LC-ωPBE-D3(BJ)/SMD//B3LYP-D4 gives Si–O bond cleavage at Si(OH)$_{2}$-O in the Si(OH)$_{2}$O(SiH$_{2}$O) ring (a cluster model of strained SiO$_{2}$) by H$_{3}$PO$_{4}$ in aqueous solution (microsolvated by 3 extra waters, 1 mol/L etchant, associative route) (remark: this method missed its lab check) a Gibbs energy of the reactant complex relative to the separated reactants (25 °C) of 19.0 kJ/mol, a Gibbs energy of the first transition state relative to the separated reactants (Si-O forms, 25 °C) of 25.3 kJ/mol, a Gibbs energy of the first intermediate relative to the separated reactants (adduct, 25 °C) of -6.6 kJ/mol, a Gibbs energy of the second intermediate relative to the separated reactants (adduct, 25 °C) of 14.0 kJ/mol, a Gibbs energy of the third transition state relative to the separated reactants (Si-O breaks and 2 H transfers, 25 °C) of 19.3 kJ/mol and a Gibbs energy of the product complex relative to the separated reactants (25 °C) of -85.2 kJ/mol.

PBE0-D3(BJ)/SMD//B3LYP-D4 predicts that the cleavage of the Ga–O bond in the Ga(OH)$_{2}$(H$_{2}$O)–OSn(OH)$_{3}$ cluster (a model of In, Ga, Zn or Sn oxide, e.g. IGZO or ITO) by aqueous HF (3 extra explicit H2O, [etchant] = 1 M, incoming ligand coordinates to the metal first) (remark: this method missed its lab check; includes the metal's uptake of water; the metal may hold too few waters; forms with a further bridge, which can be much lower, were left out) has a Gibbs energy of the reactant complex relative to the separated reactants (25 °C) of -31.6 kJ/mol, a Gibbs energy of the first transition state relative to the separated reactants (Ga-F forms and H transfer, 25 °C) of -6.9 kJ/mol, a Gibbs energy of the intermediate relative to the separated reactants (with the bond whole and a new group other than water on the metal, 25 °C) of -73.4 kJ/mol, a Gibbs energy of the second transition state relative to the separated reactants (Ga-O breaks, 25 °C) of -30.3 kJ/mol and a Gibbs energy of the product complex relative to the separated reactants (25 °C) of -47.5 kJ/mol.